DFT results

crystal; space group; case; functional; reciprocal of the direction-averaged inverse hole effective mass [mₑ]; strain-induced change in total energy [meV per atom]; average of the two in-plane principal stresses (tension taken as positive) [GPa]
SnSeS; P1, #1; +0.5% biaxial strain parallel to (001); PBE+D3(BJ); 0.580; 0.445; 0.627